MgCr3VS8 [R3m] by HSE06 hybrid DFT -> calculated widest gap near the Fermi level 0.859 eV, calculated gap between filled and empty levels 0.859 eV, largest spin moment on one atom 3.023 μB